Computed values

PBEsol on r2SCAN geometries run on interstitially incorporated Rh in amorphous Ga₂O₃, mean over cells' lowest sites (remark: not checked against measurements; a learned potential made the glass; charge or spin leaves the guest in some cells; this method may prefer other sites; inside a band) finished: charge-state transition level (+/0) referenced to the VBM = 2.05 eV, acceptor ionization energy (0/−) = 2.08 eV
binary-encounter-Bethe (BEB) theory on G0W0 levels//ωB97X-D3(BJ) run on gaseous Ga(C5Me5)Me, name: methyl(pentamethylcyclopentadienyl)gallium (remark: not checked against measurements) finished: incident electron energy at maximum ionization cross section = 70 eV
LAK ΔSCF on r2SCAN geometries run on a-GaZnO (Ga:Zn = 1:2), defect-free, quenched sample 5 (remark: such values missed their lab check; a learned potential made the glass) finished: Δ(ΔBE) vs. crystalline β-Ga₂O₃ (mean O 1s BE minus mean Ga 2p BE) = -0.01 eV, mean O 1s − Zn 2p core-level binding energy difference minus that of crystalline ZnO = -0.15 eV
HSE06 hybrid DFT run on gallium(III) antimonide (GaSb), Ga-on-Sb antisite, in its lowest form at each charge (remark: the spin is unsure; energies and stresses disagree on it; not checked against measurements) finished: Ω_rel at q = 0 = -0.6 Å^3
r2SCAN meta-GGA run on Os2Al3 in I4/mmm, O at a vacancy of Os near Os on Al's site, replacing one 4e Al atom finished: distance from the O defect atom to the nearest Os site of the perfect lattice = 1.31 angstrom
HSE06 hybrid DFT run on hafnium zirconate (HfZrO₄) in Pc, Sc substituting for Hf, polar orthorhombic phase, Hf and Zr in alternate (001) planes, charge +1, spin 1, about C1 symmetry, nucleus: O with 1 Hf at 2.03 Å, 1 Sc at 2.14 Å and 1 Zr at 2.15 Å, 2.65 Å from the atom with the most spin (remark: a lower, rearranged state exists) finished: isotropic hyperfine interaction with the oxygen-17 nucleus = -6.50 MHz, A_dip(¹⁷O) (A∥ = A_iso + 2A_dip) = -3.82 MHz, ¹⁷O C_Q = -1.35 MHz, EFG asymmetry parameter η = 0.84, spin density integrated over the atom's Voronoi cell = 0.071 electrons, PAW-sphere s spin population of the atom = 0.002 electrons
r2SCAN + T-matrix and Boltzmann transport run on cassiterite (tin(IV) oxide), As substituting for O, charge +5, As relaxed off the site, like an interstitial beside a vacancy, no free-carrier scattering, 1e20 defects/cm³ (remark: this method missed its lab check on dopants that give free carriers; the defect's scattering is probably a little low; its structure depends on the supercell's size) finished: mode-averaged phonon-defect scattering rate at ν = 1.5 THz = 18 ns⁻¹, mode-averaged phonon-defect scattering rate at ν = 2 THz = 140 ns⁻¹, mode-averaged phonon-defect scattering rate at ν = 3 THz = 220 ns⁻¹, mode-averaged phonon-defect scattering rate at ν = 4 THz = 220 ns⁻¹, mode-averaged phonon-defect scattering rate at ν = 6 THz = 240 ns⁻¹, mode-averaged phonon-defect scattering rate at ν = 8 THz = 240 ns⁻¹
optB88-vdW//rev-vdW-DF2 run on reaction Ru(Me-amd)* + H* → Ru* + HMe-amd* on Al/Ru-terminated RuAl(110), HMe-amd: N,N'-dimethylacetamidine, Me-amd: N,N'-dimethylacetamidinate (remark: this method puts whole depositions too far uphill) finished: reaction energy with each species adsorbed separately = 0.50 eV